With binary-encounter-Bethe (BEB) theory on Hartree-Fock orbitals with an ωB97M-V threshold, we obtain for gaseous [InBr3]2 (name: indium tribromide dimer) (remark: not checked against measurements) a maximum total electron ionization cross section σ_max of 28.7 Å² and an electron ionization (EI) cross-section peak energy of 66 eV.